Relaxed structures from a DFT study of Ce on Ga's site in Ga3AlP4 (P-43m)

They can include metastable forms and reference structures, such as a clean host or a free molecule. Learned potentials proposed many of the starting structures, and made any amorphous part.

A periodic cell (Al6CeGa17P24, charge +1), relaxed in r2SCAN with forces of up to 0.18 eV/Å left:
48
Lattice="-5.4595 -5.4595 5.4595 -5.4595 5.4595 5.4595 -5.4595 0 -10.9189" pbc="T T T"
P -7.006 1.044 -6.637
Al -10.878 -5.436 -5.432
Ga -8.231 -2.788 -5.407
Al -5.409 -0.118 -5.396
Ga -8.261 2.658 -5.395
P -6.803 -1.444 -4.062
P -4.075 1.344 -4.113
P -12.248 4.065 -4.117
P -9.663 -4.02 -3.996
P -9.588 1.318 -4.049
Ga -8.068 0.041 -2.757
Ga -2.71 -0.03 -2.754
Ga -10.934 2.716 -2.705
Ce -11.376 -2.291 -2.286
P -14.97 -1.383 -1.391
P -4.066 -1.364 -1.365
P -12.278 1.317 -1.365
P -6.748 1.399 -1.386
P -9.529 4.063 -1.383
P -9.27 -1.181 -1.168
Al -5.428 -0.003 -0.012
Ga -8.146 2.725 -0.03
Ga -8.084 -2.783 0.06
Al -10.846 0.086 0.082
P -12.272 -1.376 1.305
P -6.796 4.096 1.327
P -6.768 -1.365 1.383
P -9.498 1.422 1.406
P -4.066 1.357 1.354
Ga -5.463 -2.752 2.733
Ga -10.896 -2.718 2.671
Ga -2.78 -0.122 2.676
Ga -13.696 0.025 2.689
Ga -8.147 0 2.711
Ga -5.437 2.749 2.681
Ga -10.894 2.718 2.78
P -9.561 -1.357 4.018
P -6.791 1.408 4.033
P -6.803 -4.14 4.064
P -4.102 -1.436 4.093
P -12.273 1.332 4.071
Ga -8.253 -2.794 5.325
Al -10.907 -0.017 5.418
Al -5.423 0.048 5.351
Ga -8.154 2.728 5.43
P -7.012 -1.199 6.505
P -9.579 1.398 6.771
Ga -8.252 0.065 8.114

A periodic cell (Al6CeGa17P24, charge -1, atomic moments summing to 1.3 μB), relaxed in r2SCAN with forces of up to 0.15 eV/Å left:
48
Lattice="-5.4595 -5.4595 5.4595 -5.4595 5.4595 5.4595 -5.4595 0 -10.9189" pbc="T T T"
Ga -8.132 0.047 -8.114
P -6.679 1.489 -6.969
P -9.55 -1.373 -6.749
Ga -8.1 -2.85 -5.522
Al -5.534 0.045 -5.513
Ga -8.142 2.638 -5.538
P -9.359 -4.436 -4.281
P -6.853 -1.37 -4.077
P -9.557 1.317 -4.102
P -4.11 1.294 -4.076
Ce -10.245 -2.075 -3.344
Ga -10.888 2.719 -2.773
Ga -5.483 -2.688 -2.683
Ga -2.736 -0.028 -2.707
Ga -8.121 0.069 -2.609
P -6.851 -4.095 -1.354
P -12.226 1.314 -1.438
P -4.115 -1.349 -1.322
P -6.772 1.427 -1.316
P -9.59 4.082 -1.344
P -9.34 -1.184 -0.986
Al -5.476 -0.014 0.046
Ga -8.229 2.739 0.02
Ga -8.134 -2.778 0.142
Al -10.943 0.04 0.102
P -6.844 4.109 1.345
P -12.279 -1.448 1.35
P -1.392 -1.378 1.387
P -4.096 1.324 1.379
P -9.595 1.424 1.427
P -6.806 -1.356 1.454
Ga -10.898 -2.743 2.69
Ga -8.232 0.011 2.737
Ga -5.466 2.734 2.655
Ga -5.46 -2.693 2.798
Ga -13.595 -0.119 2.764
P -6.871 1.448 4.028
P -6.835 -4.108 4.113
P -9.611 -1.362 4.051
P -4.116 4.019 4.055
Ga -8.292 -2.758 5.403
Al -5.562 0.087 5.375
Al -5.487 5.356 5.408
Al -10.937 0.007 5.453
Ga -8.223 2.734 5.492
P -7.13 -1.168 6.593
P -9.633 1.411 6.843
Ga -8.296 0.029 8.184

A periodic cell (Al6CeGa17P24, charge -3), relaxed in r2SCAN with forces of up to 0.18 eV/Å left:
48
Lattice="-5.4595 -5.4595 5.4595 -5.4595 5.4595 5.4595 -5.4595 0 -10.9189" pbc="T T T"
Ga -8.13 0.066 -8.091
P -6.673 1.501 -6.954
P -9.568 -1.33 -6.779
Ga -8.12 -2.886 -5.515
Al -5.532 0.05 -5.508
Ga -8.16 2.609 -5.523
P -9.457 -4.429 -4.186
P -6.796 -1.355 -4.082
P -9.591 1.334 -4.101
P -4.113 1.298 -4.066
Ce -9.968 -1.866 -3.589
Ga -10.896 2.735 -2.77
Ga -5.49 -2.7 -2.69
Ga -2.753 -0.027 -2.689
Ga -8.112 0.071 -2.61
P -6.866 -4.103 -1.357
P -12.231 1.31 -1.439
P -4.122 -1.363 -1.307
P -6.778 1.43 -1.306
P -9.593 4.082 -1.323
P -9.377 -1.257 -1.039
Ga -8.255 2.72 0.037
Ga -8.146 -2.773 0.145
Al -10.937 0.007 0.072
Al -5.475 -0.011 0.054
P -12.294 -1.441 1.344
P -6.795 -1.368 1.45
P -1.413 -1.367 1.395
P -4.099 1.343 1.382
P -9.602 1.384 1.431
P -6.868 4.107 1.352
Ga -10.905 -2.735 2.689
Ga -8.228 -0.01 2.734
Ga -5.477 2.741 2.663
Ga -5.44 -2.699 2.803
Ga -13.624 -0.128 2.765
P -6.891 1.454 4.029
P -6.835 -4.109 4.12
P -9.614 -1.366 4.061
P -4.116 4.021 4.065
Ga -8.276 -2.737 5.422
Al -10.96 -0.005 5.449
Al -5.56 0.108 5.358
Al -5.493 5.35 5.43
Ga -8.235 2.725 5.519
P -7.042 -1.217 6.63
P -9.643 1.375 6.836
Ga -8.271 -0.001 8.166

A periodic cell (Al6CeGa17P24, charge -3, atomic moments summing to 1.3 μB), relaxed in r2SCAN with forces of up to 0.21 eV/Å left:
48
Lattice="-5.4595 -5.4595 5.4595 -5.4595 5.4595 5.4595 -5.4595 0 -10.9189" pbc="T T T"
P -9.535 -1.447 -6.82
P -6.96 1.04 -6.674
Ga -8.228 -2.855 -5.387
Al -5.419 -0.112 -5.409
Ga -8.284 2.55 -5.389
P -6.79 -1.457 -4.062
P -4.073 1.344 -4.118
P -12.233 4.07 -4.137
P -9.715 -3.975 -3.963
P -9.623 1.281 -4.012
Ga -2.709 -0.05 -2.783
Ga -5.436 -2.736 -2.665
Ga -8.082 -0.003 -2.723
Ga -10.948 2.71 -2.685
Ce -11.747 -1.915 -1.983
P -14.966 -1.382 -1.393
P -4.063 -1.349 -1.357
P -6.743 1.379 -1.378
P -9.514 4.075 -1.386
P -12.256 1.312 -1.341
P -9.26 -1.22 -1.152
Ga -8.067 -2.768 0.043
Al -16.289 0.031 0.028
Al -5.425 -0.008 0.006
Ga -8.135 2.728 -0.045
Al -10.784 0.086 0.095
P -12.271 -1.367 1.277
P -4.046 1.345 1.342
P -6.776 4.1 1.307
P -6.75 -1.37 1.404
P -9.475 1.437 1.426
Ga -13.704 0.046 2.624
Ga -10.932 -2.708 2.652
Ga -2.75 -0.12 2.687
Ga -8.129 -0.018 2.724
Ga -5.41 2.758 2.673
Ga -5.457 -2.746 2.764
P -6.793 -4.189 4.04
P -9.581 -1.369 3.99
P -6.766 1.401 4.019
P -12.264 1.307 4.066
Ga -8.234 -2.804 5.277
Al -10.886 -0.026 5.399
Al -5.437 0.012 5.355
Ga -8.122 2.738 5.406
P -7.012 -1.257 6.425
P -9.585 1.43 6.745
Ga -8.232 0.072 8.018

A periodic cell (Al6CeGa17P24, charge -2, atomic moments summing to 1 μB), relaxed in r2SCAN:
48
Lattice="-5.4595 -5.4595 5.4595 -5.4595 5.4595 5.4595 -5.4595 0 -10.9189" pbc="T T T"
P -6.84 -1.359 -9.527
Ga -8.128 0.063 -8.103
P -6.664 1.499 -6.967
P -9.542 -1.371 -6.749
Ga -8.094 -2.885 -5.534
Al -5.537 0.048 -5.508
Ga -8.137 2.627 -5.546
P -9.398 -4.388 -4.249
P -6.843 -1.386 -4.091
P -9.566 1.337 -4.124
P -4.115 1.284 -4.065
Ce -10.141 -1.931 -3.424
Ga -10.884 2.717 -2.78
Ga -5.48 -2.687 -2.688
Ga -2.738 -0.035 -2.701
Ga -8.121 0.066 -2.605
P -6.847 -4.093 -1.352
P -12.21 1.302 -1.444
P -9.592 4.093 -1.353
P -4.114 -1.347 -1.317
P -6.778 1.434 -1.32
P -9.341 -1.217 -0.971
Al -5.48 -0.014 0.044
Ga -8.235 2.753 0.017
Al -10.925 0.032 0.105
Ga -8.137 -2.782 0.16
P -12.289 -1.436 1.346
P -6.844 4.116 1.345
P -4.098 1.322 1.379
P -9.583 1.424 1.425
P -6.789 -1.357 1.455
Ga -10.903 -2.73 2.681
Ga -8.227 0 2.725
Ga -5.461 2.743 2.657
Ga -5.44 -2.69 2.796
Ga -13.603 -0.096 2.758
P -9.61 -1.354 4.04
P -6.88 1.454 4.023
P -6.834 -4.101 4.106
P -4.111 4.027 4.057
Ga -8.296 -2.749 5.406
Al -10.934 0.001 5.449
Al -5.573 0.096 5.363
Al -5.483 5.375 5.406
Ga -8.213 2.752 5.5
P -7.11 -1.198 6.596
P -9.62 1.404 6.832
Ga -8.28 0.017 8.169

A periodic cell (Al6CeGa17P24, charge -2, atomic moments summing to 1.7 μB), relaxed in r2SCAN with forces of up to 0.21 eV/Å left:
48
Lattice="-5.4595 -5.4595 5.4595 -5.4595 5.4595 5.4595 -5.4595 0 -10.9189" pbc="T T T"
Ga -8.124 0.043 -8.107
P -6.671 1.475 -6.949
P -9.562 -1.355 -6.751
Ga -8.109 -2.851 -5.524
Al -5.523 0.026 -5.5
Ga -8.147 2.638 -5.535
P -9.389 -4.444 -4.273
P -6.866 -1.361 -4.069
P -9.561 1.305 -4.101
P -4.106 1.304 -4.07
Ce -10.183 -2.027 -3.404
Ga -10.882 2.724 -2.779
Ga -5.487 -2.68 -2.688
Ga -2.736 -0.025 -2.708
Ga -8.127 0.074 -2.587
P -6.848 -4.095 -1.362
P -12.226 1.319 -1.437
P -4.118 -1.348 -1.321
P -6.772 1.431 -1.307
P -9.581 4.074 -1.338
P -9.354 -1.199 -0.979
Al -5.473 -0.01 0.048
Ga -8.235 2.731 0.033
Ga -8.123 -2.78 0.142
Al -10.948 0.04 0.097
P -6.849 4.113 1.341
P -12.281 -1.441 1.353
P -1.398 -1.385 1.379
P -4.095 1.328 1.379
P -9.599 1.417 1.434
P -6.798 -1.356 1.454
Ga -5.468 2.739 2.647
Ga -10.897 -2.735 2.693
Ga -8.23 0.01 2.737
Ga -5.444 -2.695 2.788
Ga -13.604 -0.119 2.762
P -6.872 1.452 4.025
P -6.832 -4.104 4.102
P -9.606 -1.361 4.055
P -4.124 4.02 4.053
Ga -8.284 -2.76 5.403
Al -10.941 0.007 5.446
Al -5.576 0.088 5.374
Al -5.498 5.349 5.403
Ga -8.229 2.726 5.49
P -7.128 -1.177 6.602
P -9.629 1.395 6.835
Ga -8.288 0.022 8.191

A periodic cell (Al6CeGa17P24, atomic moments summing to 1 μB), relaxed in r2SCAN with forces of up to 0.16 eV/Å left:
48
Lattice="-5.4595 -5.4595 5.4595 -5.4595 5.4595 5.4595 -5.4595 0 -10.9189" pbc="T T T"
P -7.037 1.018 -6.599
Ga -8.217 -2.796 -5.408
Al -5.426 -0.117 -5.396
Ga -8.269 2.635 -5.405
P -4.078 1.347 -4.117
P -12.255 4.067 -4.111
P -9.629 -4.065 -4.029
P -6.803 -1.447 -4.042
P -9.608 1.324 -4.032
Ga -2.721 -0.029 -2.753
Ga -8.08 0.045 -2.741
Ga -10.95 2.711 -2.691
Ce -11.322 -2.325 -2.356
P -14.966 -1.388 -1.391
P -4.075 -1.358 -1.35
P -12.282 1.312 -1.354
P -6.737 1.412 -1.395
P -9.532 4.065 -1.381
P -9.238 -1.141 -1.125
Ga -8.084 -2.766 0.049
Al -16.333 0 0.012
Al -5.433 0.008 -0.001
Ga -8.149 2.726 -0.032
Al -10.837 0.078 0.074
P -12.284 -1.383 1.282
P -6.805 4.107 1.322
P -6.759 -1.369 1.396
P -9.507 1.433 1.416
P -4.059 1.36 1.357
Ga -10.903 -2.7 2.652
Ga -2.778 -0.12 2.703
Ga -13.676 0.002 2.679
Ga -8.145 0.006 2.712
Ga -5.429 2.767 2.668
Ga -5.469 -2.757 2.75
Ga -10.899 2.717 2.798
P -9.564 -1.359 4.005
P -6.782 1.429 4.011
P -6.813 -4.152 4.071
P -4.112 -1.444 4.105
P -12.272 1.32 4.082
Ga -8.242 -2.774 5.325
Al -5.434 0.06 5.344
Al -10.896 -0.019 5.422
Ga -8.154 2.725 5.433
P -7.045 -1.149 6.446
P -9.582 1.402 6.787
Ga -8.227 0.043 8.112

A periodic cell (Al6CeGa17P24, charge +2, atomic moments summing to 0.8 μB), relaxed in r2SCAN with forces of up to 0.29 eV/Å left:
48
Lattice="-5.4595 -5.4595 5.4595 -5.4595 5.4595 5.4595 -5.4595 0 -10.9189" pbc="T T T"
Al -5.463 -0.01 -10.892
P -9.513 -1.415 -6.84
P -6.823 1.304 -6.834
Al -5.441 -0.043 -5.476
Ga -8.205 2.658 -5.466
Ga -8.187 -2.797 -5.444
P -9.598 -4.083 -4.054
P -6.792 -1.42 -4.106
P -9.569 1.289 -4.06
P -4.104 1.316 -4.08
P -12.268 4.045 -4.103
Ga -8.066 0.014 -2.754
Ga -5.467 2.715 -2.771
Ga -5.443 -2.728 -2.677
Ga -2.721 -0.051 -2.738
Ga -10.918 2.707 -2.726
Ce -10.998 -2.029 -2.634
P -4.078 -1.374 -1.352
P -12.263 1.282 -1.397
P -9.549 4.05 -1.372
P -6.78 1.371 -1.343
P -9.193 -1.121 -0.97
Al -5.439 -0.029 0.011
Ga -8.178 2.721 -0.015
Ga -8.066 -2.863 0.133
Al -10.936 0.071 0.141
P -12.317 -1.4 1.354
P -6.778 -1.36 1.419
P -4.09 1.335 1.377
P -9.52 1.41 1.409
P -6.817 4.073 1.353
Ga -2.707 -0.053 2.699
Ga -13.688 -0.012 2.731
Ga -8.185 -0.013 2.729
Ga -5.454 2.725 2.697
Ga -5.461 -2.749 2.752
P -9.602 -1.369 4.024
P -6.814 -4.143 4.068
P -12.276 1.333 4.081
P -6.838 1.38 4.069
P -4.105 4.059 4.104
Ga -8.307 -2.859 5.312
Al -5.407 0.03 5.341
Al -10.927 -0.034 5.441
Ga -8.183 2.717 5.464
P -7.155 -1.151 6.439
P -9.6 1.385 6.789
Ga -8.309 0.036 8.177

A periodic cell (Al6CeGa17P24, charge +1), relaxed in r2SCAN with forces of up to 0.26 eV/Å left:
48
Lattice="-5.4595 -5.4595 5.4595 -5.4595 5.4595 5.4595 -5.4595 0 -10.9189" pbc="T T T"
P -9.529 -1.397 -6.801
P -6.869 1.234 -6.77
Ga -8.139 -2.768 -5.463
Ga -8.201 2.686 -5.459
Al -5.42 -0.049 -5.443
P -9.49 -4.186 -4.136
P -6.798 -1.391 -4.075
P -9.559 1.325 -4.074
P -4.073 1.345 -4.094
P -12.267 4.062 -4.105
Ga -5.43 -2.699 -2.682
Ce -10.939 -2.311 -2.704
Ga -2.71 -0.019 -2.736
Ga -8.069 0.065 -2.73
Ga -10.901 2.729 -2.732
P -12.241 1.32 -1.393
P -6.744 1.411 -1.363
P -9.525 4.067 -1.369
P -4.069 -1.347 -1.345
P -9.243 -1.134 -1.065
Al -5.436 -0.001 0.009
Ga -8.161 2.722 -0.006
Ga -8.063 -2.795 0.101
Al -10.886 0.08 0.102
P -12.264 -1.394 1.326
P -6.811 4.11 1.334
P -6.768 -1.354 1.413
P -9.522 1.427 1.421
P -4.075 1.358 1.365
Ga -10.886 -2.713 2.686
Ga -2.734 -0.058 2.705
Ga -13.608 -0.046 2.732
Ga -8.167 0.007 2.725
Ga -5.446 2.76 2.669
Ga -5.446 -2.719 2.76
P -9.564 -1.354 4.04
P -6.81 1.428 4.027
P -6.799 -4.119 4.08
P -12.258 1.356 4.081
P -4.077 4.069 4.069
Ga -8.264 -2.798 5.344
Al -5.44 0.08 5.344
Al -10.905 -0.003 5.44
Ga -8.176 2.724 5.45
Al -5.449 5.422 5.444
P -7.087 -1.129 6.501
P -9.588 1.408 6.807
Ga -8.268 0.063 8.174

A periodic cell (Al6CeGa17P24, atomic moments summing to 0.9 μB), relaxed in r2SCAN with forces of up to 0.12 eV/Å left:
48
Lattice="-5.4595 -5.4595 5.4595 -5.4595 5.4595 5.4595 -5.4595 0 -10.9189" pbc="T T T"
P -7.016 1.102 -6.645
Ga -8.164 -2.777 -5.475
Al -5.463 -0.093 -5.408
Ga -8.257 2.679 -5.436
P -9.459 -4.259 -4.206
P -9.595 1.332 -4.064
P -4.098 1.33 -4.102
P -6.824 -1.436 -4.047
Ga -5.46 -2.749 -2.67
Ce -11.022 -2.604 -2.67
Ga -8.114 0.039 -2.735
Ga -2.741 -0.033 -2.737
Ga -10.933 2.71 -2.724
P -12.275 1.33 -1.388
P -6.776 1.395 -1.376
P -9.557 4.066 -1.372
P -4.099 -1.374 -1.345
P -9.323 -1.157 -1.141
Al -5.467 -0.015 0.001
Ga -8.197 2.708 -0.015
Ga -8.138 -2.765 0.052
Al -10.907 0.048 0.059
P -12.274 -1.419 1.318
P -6.836 4.087 1.333
P -6.806 -1.376 1.4
P -4.099 1.336 1.357
P -9.56 1.401 1.41
Ga -10.909 -2.738 2.683
Ga -13.617 -0.072 2.714
Ga -2.801 -0.104 2.722
Ga -8.193 -0.005 2.721
Ga -5.471 2.726 2.668
Ga -5.499 -2.756 2.757
P -9.591 -1.37 4.038
P -6.828 1.404 4.032
P -4.104 4.044 4.049
P -6.845 -4.14 4.091
P -4.14 -1.437 4.118
P -12.296 1.329 4.096
Ga -8.265 -2.769 5.379
Al -10.927 -0.017 5.446
Al -5.475 0.048 5.382
Al -5.464 5.392 5.423
Ga -8.192 2.708 5.46
P -7.077 -1.147 6.55
P -9.614 1.394 6.818
P -6.833 4.062 6.822
Ga -8.272 0.042 8.172

A periodic cell (Al6CeGa17P24, charge -1, atomic moments summing to 1.3 μB), relaxed in r2SCAN:
48
Lattice="-5.4595 -5.4595 5.4595 -5.4595 5.4595 5.4595 -5.4595 0 -10.9189" pbc="T T T"
P -7.103 0.988 -6.557
Ga -8.205 -2.801 -5.442
Al -5.453 -0.125 -5.394
Ga -8.279 2.653 -5.42
P -9.575 -4.166 -4.123
P -4.105 1.332 -4.112
P -6.814 -1.473 -4.04
P -9.611 1.32 -4.047
Ga -8.107 0.022 -2.741
Ga -2.753 -0.05 -2.747
Ga -10.95 2.681 -2.703
Ce -11.199 -2.562 -2.445
P -12.293 1.309 -1.363
P -6.773 1.392 -1.379
P -9.557 4.052 -1.375
P -4.104 -1.376 -1.342
P -9.29 -1.163 -1.131
Al -5.466 -0.019 0.004
Ga -8.188 2.706 -0.016
Ga -8.121 -2.766 0.056
Al -10.876 0.051 0.068
P -12.29 -1.408 1.304
P -6.833 4.091 1.333
P -6.788 -1.382 1.413
P -4.09 1.338 1.352
P -9.546 1.403 1.419
Ga -10.924 -2.727 2.67
Ga -2.803 -0.129 2.694
Ga -13.67 -0.032 2.691
Ga -8.178 -0.015 2.72
Ga -5.467 2.732 2.668
Ga -5.495 -2.776 2.764
Ga -10.928 2.688 2.809
P -9.597 -1.369 4.022
P -6.819 1.403 4.034
P -6.852 -4.163 4.081
P -4.134 -1.456 4.102
P -12.309 1.302 4.101
P -4.091 4.045 4.05
Ga -8.263 -2.766 5.354
Al -10.924 -0.033 5.438
Al -5.461 0.035 5.365
Ga -8.185 2.711 5.448
Al -5.454 5.414 5.436
P -7.037 -1.189 6.518
P -9.607 1.38 6.805
P -6.814 4.046 6.811
Ga -8.247 0.021 8.131

A periodic cell (Al6CeGa17P24, charge -1, atomic moments summing to 1.3 μB), relaxed in r2SCAN with forces of up to 0.12 eV/Å left:
48
Lattice="-5.4595 -5.4595 5.4595 -5.4595 5.4595 5.4595 -5.4595 0 -10.9189" pbc="T T T"
P -7.11 1.083 -6.577
Ga -8.22 -2.729 -5.453
Al -5.496 -0.06 -5.387
Ga -8.309 2.718 -5.418
P -9.563 -4.156 -4.173
P -4.135 1.389 -4.107
P -6.855 -1.405 -4.028
P -9.642 1.378 -4.045
Ga -2.789 0.011 -2.74
Ga -8.141 0.093 -2.731
Ga -10.974 2.753 -2.702
Ga -5.501 -2.71 -2.648
Ce -11.134 -2.522 -2.51
P -12.315 1.375 -1.364
P -6.806 1.457 -1.363
P -9.592 4.119 -1.362
P -6.879 -4.095 -1.348
P -4.144 -1.315 -1.338
P -9.312 -1.077 -1.096
Al -5.496 0.046 0.012
Al -0.046 -0.003 -0.039
Ga -8.229 2.764 -0.003
Ga -8.149 -2.709 0.073
Al -10.925 0.112 0.078
P -12.323 -1.352 1.314
P -6.867 4.148 1.343
P -1.395 -1.355 1.361
P -6.821 -1.312 1.42
P -4.123 1.4 1.362
P -9.582 1.46 1.427
Ga -10.954 -2.675 2.675
Ga -2.839 -0.066 2.71
Ga -13.687 0.012 2.705
Ga -8.216 0.048 2.729
Ga -5.498 2.792 2.676
Ga -5.528 -2.704 2.771
P -9.639 -1.305 4.026
P -6.863 1.469 4.038
P -6.893 -4.09 4.085
P -4.173 -1.386 4.121
Ga -8.307 -2.7 5.363
Al -5.504 0.107 5.37
Al -10.957 0.029 5.452
Ga -8.229 2.772 5.454
P -7.084 -1.113 6.53
P -9.644 1.445 6.817
Ga -8.282 0.09 8.152
P -9.582 -1.353 9.516

A periodic cell (Al6CeGa17P24, charge -1, atomic moments summing to 1.3 μB), relaxed in r2SCAN with forces of up to 0.19 eV/Å left:
48
Lattice="-5.4595 -5.4595 5.4595 -5.4595 5.4595 5.4595 -5.4595 0 -10.9189" pbc="T T T"
P -7.051 1.047 -6.615
Ga -8.181 -2.795 -5.473
Al -5.463 -0.115 -5.402
Ga -8.265 2.658 -5.437
P -9.528 -4.206 -4.179
P -9.608 1.32 -4.063
P -4.101 1.336 -4.123
P -6.822 -1.464 -4.048
Ga -8.102 0.04 -2.754
Ga -2.753 -0.041 -2.753
Ga -5.462 -2.752 -2.656
Ga -10.939 2.699 -2.721
Ce -11.047 -2.527 -2.502
P -12.277 1.309 -1.388
P -6.768 1.408 -1.388
P -9.557 4.06 -1.374
P -4.106 -1.362 -1.345
P -9.238 -1.092 -1.068
Al -5.472 -0.008 -0.003
Ga -8.192 2.708 -0.018
Ga -8.108 -2.767 0.062
Al -10.891 0.065 0.073
P -12.286 -1.405 1.301
P -6.834 4.091 1.333
P -6.779 -1.375 1.415
P -4.098 1.338 1.351
P -9.548 1.413 1.423
Ga -10.912 -2.72 2.662
Ga -2.805 -0.117 2.7
Ga -13.653 -0.045 2.693
Ga -8.182 -0.012 2.717
Ga -5.467 2.734 2.667
Ga -5.488 -2.765 2.764
P -9.599 -1.36 4.024
P -6.829 1.407 4.029
P -6.854 -4.153 4.078
P -4.133 -1.443 4.112
P -12.303 1.314 4.093
P -4.092 4.047 4.05
Ga -8.274 -2.771 5.354
Al -10.929 -0.026 5.437
Al -5.476 0.042 5.362
Ga -8.195 2.714 5.441
Al -5.469 5.4 5.418
P -7.048 -1.189 6.525
P -9.609 1.385 6.801
P -6.827 4.05 6.808
Ga -8.254 0.021 8.135

A periodic cell (Al6CeGa17P24, charge -2, atomic moments summing to 1.6 μB), relaxed in r2SCAN with forces of up to 0.12 eV/Å left:
48
Lattice="-5.4595 -5.4595 5.4595 -5.4595 5.4595 5.4595 -5.4595 0 -10.9189" pbc="T T T"
P -7.103 0.976 -6.562
Ga -8.211 -2.803 -5.422
Al -5.443 -0.122 -5.4
Ga -8.294 2.641 -5.396
P -4.095 1.337 -4.121
P -12.252 4.058 -4.112
P -9.632 -4.056 -4.042
P -6.804 -1.469 -4.044
P -9.618 1.306 -4.031
Ga -2.733 -0.042 -2.762
Ga -8.099 0.003 -2.737
Ga -10.949 2.689 -2.695
Ce -11.396 -2.409 -2.371
P -4.084 -1.37 -1.352
P -12.282 1.296 -1.361
P -6.763 1.397 -1.39
P -9.548 4.066 -1.385
P -9.284 -1.21 -1.167
Al -16.332 -0.002 0.013
Al -5.452 -0.008 -0.008
Ga -8.17 2.713 -0.033
Ga -8.098 -2.768 0.054
Al -10.839 0.041 0.051
P -12.294 -1.388 1.288
P -4.078 1.345 1.345
P -6.815 4.094 1.317
P -6.771 -1.375 1.402
P -9.525 1.405 1.406
Ga -10.927 -2.715 2.651
Ga -2.8 -0.139 2.686
Ga -13.686 0.004 2.67
Ga -8.157 -0.008 2.716
Ga -5.445 2.751 2.665
Ga -5.483 -2.774 2.75
Ga -10.912 2.695 2.799
P -9.592 -1.375 4
P -6.795 1.416 4.023
P -6.825 -4.175 4.064
P -4.128 -1.464 4.1
P -12.289 1.306 4.089
Ga -8.261 -2.798 5.309
Al -10.904 -0.03 5.42
Al -5.441 0.033 5.353
Ga -8.161 2.718 5.439
P -7.061 -1.181 6.433
P -9.591 1.389 6.788
Ga -8.218 0.032 8.101
P -9.529 -1.392 9.516

A periodic cell (Al6CeGa17P24, atomic moments summing to 0.9 μB), relaxed in r2SCAN with forces of up to 0.18 eV/Å left:
48
Lattice="-5.4595 -5.4595 5.4595 -5.4595 5.4595 5.4595 -5.4595 0 -10.9189" pbc="T T T"
P -9.558 -1.459 -6.814
P -7.033 1.007 -6.612
Ga -8.231 -2.816 -5.383
Al -5.418 -0.121 -5.405
Ga -8.277 2.621 -5.4
P -6.794 -1.454 -4.055
P -12.241 4.068 -4.118
P -9.68 -4.012 -3.973
P -9.606 1.309 -4.03
Ga -2.711 -0.031 -2.759
Ga -8.066 0.034 -2.745
Ga -10.949 2.701 -2.693
Ce -11.428 -2.243 -2.233
P -14.962 -1.379 -1.392
P -4.062 -1.361 -1.355
P -12.29 1.307 -1.354
P -6.731 1.41 -1.401
P -9.526 4.063 -1.397
P -9.238 -1.145 -1.131
Ga -8.08 -2.77 0.044
Al -16.308 0.025 0.034
Al -5.427 0.004 -0.01
Ga -8.145 2.723 -0.042
Al -10.826 0.086 0.082
P -9.531 -4.115 1.338
P -12.283 -1.383 1.279
P -6.797 4.101 1.312
P -6.76 -1.369 1.387
P -9.498 1.438 1.418
P -4.06 1.358 1.351
Ga -10.896 -2.701 2.648
Ga -5.471 -2.753 2.748
Ga -2.783 -0.13 2.692
Ga -13.698 0.016 2.652
Ga -8.139 0.007 2.708
Ga -5.426 2.766 2.67
Ga -10.895 2.72 2.796
P -9.554 -1.363 4.002
P -6.77 1.419 4.016
P -6.803 -4.158 4.071
P -12.277 1.314 4.063
Ga -8.237 -2.78 5.326
Al -10.898 -0.019 5.406
Al -5.429 0.036 5.351
Ga -8.143 2.724 5.429
P -7.032 -1.173 6.475
P -9.597 1.416 6.766
Ga -8.252 0.066 8.084
